First-principles data

According to r²SCAN, tetragonal LaVO₄ in I4₁/amd (at p = 1.5 GPa) has an εs of 11.6. According to PBEsol, Cd1 Pb1 S1 Se1 in R3m (remark: doubtful) has an εs of 62.7. At the r2SCAN+D4 level, α-CaF₂ shows an εs of 7.1. Experiment gives it a static permittivity of 6.76 (at 0.1 MHz). According to r²SCAN, Ba4H4At3Cl in I4mm has an εs of 9.8. At the PBEsol level, Ca6 Se8 Zr1 in Fm3̄m (+2.4% biaxial strain in (111), no Poisson relaxation) shows an εs of 14.9. At the SG4 level, F1 H2 K3 in Immm (at p = 4.5 GPa) shows an εs of 5.6. At the PBEsol level, MgIn2SiO6 in R-3 shows an εs of 21.8. According to PBEsol, F1 La1 Te1 in P6₃/mmc (remark: doubtful) has an εs of 19.6. According to r²SCAN, ZnC₄H₄Se₃S in P1 has an εs of 4.9. At the PBEsol level, orthorhombic ZnGeN₂ in Pna2₁ ([100] axis strained uniaxially by -2%) shows an εs of 10.5. At the r²SCAN level, ordered Al₀.₅Sc₀.₅N in C2/m shows an εs of 48.0. According to BLYP, La1 O6 Pb1 Sb1 in P312 has an εs of 17.1.